| Crystal | Space group | Theory | Result |
|---|---|---|---|
| SrCaNi4Ge2 | P-6m2 | r2SCAN | mean Bader charge on strontium atoms 1.34 e; mean Bader charge on calcium atoms 1.40 e; mean Bader charge on nickel atoms -0.47 e; mean Bader charge on germanium atoms -0.43 e |
| Rb4CaU3O12 | Im-3m | r2SCAN | mean Bader charge on rubidium atoms 0.85 e; mean Bader charge on calcium atoms 1.64 e; mean Bader charge on uranium atoms 2.98 e; mean Bader charge on oxygen atoms -1.16 e |
| Tl2GeOS2 | P-1 | r²SCAN+rVV10 | mean Bader charge on thallium atoms 0.64 e; mean Bader charge on germanium atoms 1.83 e; mean Bader charge on oxygen atoms -1.28 e; mean Bader charge on sulfur atoms -0.92 e |
| Ti2Ni3Ir3 | Pmmm | r2SCAN | mean Bader charge on titanium atoms 1.57 e; mean Bader charge on nickel atoms -0.14 e; mean Bader charge on iridium atoms -0.90 e |
| KZnNpS3 | Cmcm | r²SCAN+rVV10 | mean Bader charge on potassium atoms 0.84 e; mean Bader charge on zinc atoms 0.83 e; mean Bader charge on neptunium atoms 1.87 e; mean Bader charge on sulfur atoms -1.18 e |
| Mg2In | Pnma | r2SCAN | mean Bader charge on magnesium atoms 1.29 e; mean Bader charge on indium atoms -2.58 e |
| C10H10O2S2 | P21 | r²SCAN+rVV10 | mean Bader charge on carbon atoms -0.09 e; mean Bader charge on hydrogen atoms 0.08 e; mean Bader charge on oxygen atoms -1.39 e; mean Bader charge on sulfur atoms 1.44 e |
| CuNbF6 | Fm-3m | r2SCAN | mean Bader charge on copper atoms 1.02 e; mean Bader charge on niobium atoms 3.09 e; mean Bader charge on fluorine atoms -0.69 e |
| ZnAl2Br8 | C2/m | r²SCAN+rVV10 | mean Bader charge on zinc atoms 1.09 e; mean Bader charge on aluminum atoms 2.36 e; mean Bader charge on bromine atoms -0.73 e |
| Pb(NH3)2Br2 | C2/m | r²SCAN+rVV10 | mean Bader charge on lead atoms 1.26 e; mean Bader charge on nitrogen atoms -1.18 e; mean Bader charge on hydrogen atoms 0.41 e; mean Bader charge on bromine atoms -0.67 e |
| Hf2(PO4)2(SO4) | Cc | r2SCAN | mean Bader charge on hafnium atoms 2.86 e; mean Bader charge on phosphorus atoms 3.93 e; mean Bader charge on sulfur atoms 4.19 e; mean Bader charge on oxygen atoms -1.48 e |
| CaY4 | I4/m | r2SCAN | mean Bader charge on calcium atoms 1.09 e; mean Bader charge on yttrium atoms -0.20 e |